Calculated properties

According to r2SCAN+rVV10, Hf₀.₅₉Ta₀.₂₂Al₀.₁₉O₂.₀₁₅ glass (remark: a learned potential made the glass) has a mean Born effective charge of aluminum of 3.05 e, a mean Born effective charge of hafnium of 5.02 e, a mean Born effective charge of oxygen of -2.39 e and a mean Born effective charge of tantalum of 5.81 e.